Calculated properties

At the DD-PBE0 on HSE06 geometries level, interstitial O next to interstitial O in beta-Ga2O3 (C2/m) (charge -1, spin 1/2, about Ci symmetry, nucleus: Ga with 6 O at 1.93 to 2.13 Å, 2.6 Å from the atom with the most spin, mean of 2 alike) (remark: this charge is never the stable one; the isotropic part lacks core polarization) shows a ⁶⁹Ga isotropic hyperfine coupling of -4.12 MHz and a ⁶⁹Ga anisotropic hyperfine parameter b (A∥ = a + 2b) of 0.88 MHz.

At the r²SCAN on HSE06 geometries level, a N-on-Ga antisite (NGa) in GaN (charge +3, spin 1/2, about Cs symmetry, nucleus: Ga with 4 N at 1.94 to 1.96 Å, 3.49 Å from the atom with the most spin) (remark: the isotropic part lacks core polarization; in a test radical the isotropic part was over 25% off the all-electron value) shows a ⁶⁹Ga isotropic hyperfine coupling of -11.2 MHz and a ⁶⁹Ga anisotropic hyperfine parameter b (A∥ = a + 2b) of 0.56 MHz.